First-principles data

[DFT (r2SCAN)] GaN (gallium nitride) [No. 186], B4 structure, stretched in the [0001] direction, other stresses relaxed to a constant 2 GPa hydrostatic tension, stress and strain as increments from the hydrostatic state: strain enthalpy at 13.2% tensile strain = 184.0 meV per atom, strain enthalpy at 13.8% tensile strain = 196.6 meV per atom, strain enthalpy at 14.4% tensile strain = 210.3 meV per atom, strain enthalpy at 15% tensile strain = 223.9 meV per atom
[ωB97M-V/SMD//B3LYP-D4] the second transition state in the aqueous cleavage of the Si-O bond of Si(OH)3-OSO2OH (a cluster model of SiO2 in sulfuric acid) by acid hydrolysis with H3O⁺, 3 further explicit waters, etchant at 1 mol/L, associative path; at this point: Si-O breaks and H transfer: bond order (Wiberg) of the Si–O linkage to the departing fragment = 0.40, intrinsic atomic orbital partial charge on the central silicon atom = 1.90 e, IAO charge on the leaving O = -0.94 e
[a collision-limit estimate on PBE0-D3(BJ)] gas-phase reaction GaF3(C2H4) → GaF3 + C2H4 (remark: not checked against measurements): log10 of the upper limit to the high-pressure-limit rate constant (s⁻¹) at 200 °C = 9.0, log10 of the upper limit to the high-pressure-limit rate constant (s⁻¹) at 300 °C = 10.3, log10 of the upper limit to the high-pressure-limit rate constant (s⁻¹) at 400 °C = 11.2
[r2SCAN-D4/SMD//B3LYP-D4] the aqueous cleavage of the Si-O bond of SiF3-OSiF3 (a cluster model of SiO2) by acid hydrolysis with H3O⁺, 3 further explicit waters, etchant at 1 mol/L, an alternative to the lowest path found, associative path (remark: this method missed its lab check; the vibrations don't confirm a saddle; probably too high, as the hydronium must stay beside the bond): Gibbs free energy barrier at 25 °C (largest rise from the reactants or any preceding minimum) = 59.1 kJ/mol
[HSE06 on r2SCAN geometries] amorphous indium gallium zinc oxide with an atomic ratio of In:Ga:Zn = 1:3:2, O atom (bonded to 1 In and 2 Ga; 3.95 Å from the defect) at interstitial H (charge -1; as H on metal; nearest metals Zn at 1.7 Å, Zn at 1.7 Å, Zn at 2.4 Å, Zn at 3.1 Å and In at 3.1 Å) (remark: such values missed their lab check; a learned potential made the glass; usually not the lowest form at this charge): ¹⁷O QCC (C_Q) = 5.24 MHz
[B2GP-PLYP-D3(BJ)//ωB97X-D3(BJ)] splitting of CdI(g) into atomic cadmium and atomic iodine (remark: not checked against measurements): bond cleavage energy at 0 K = 0.98 eV
[hybrid DFT (HSE06)] oxygen vacancy near the Si4O5N2/Si(001) interface, 4.7 Å into the amorphous Si4O5N2 from interface 1, total charge 0, reaction: among the atoms of Si-Si + a free H atom, a step that forms Si-H (remark: one path at one site in one model; a more direct path may be much lower; a doubtful saddle; no saddle lies above both ends; not checked against measurements): backward barrier = 3.13 eV
[HSE06//r2SCAN+rVV10] initially clean amorphous HfO2 after adsorption of 5.0 HBr/nm², removal of one surface atom as HfBr4(g), surface area of 1.20 nm² per cell (remark: not checked against measurements; a rebuilt layer, which a real surface needn't reach; an upper bound; one patch of a glass that a learned potential made): energy cost of removal at the easiest site found, with any ligands abstracted from the surface = 3.04 eV